DFT results

[r2SCAN] NaBa12Ag6 in Im-3, neutral Na vacancy, Na-rich: defect formation energy = 0.68 eV
[r2SCAN+rVV10] tetragonal indium nitride in P42/mnm: shear modulus = 46 GPa, Young's modulus = 123 GPa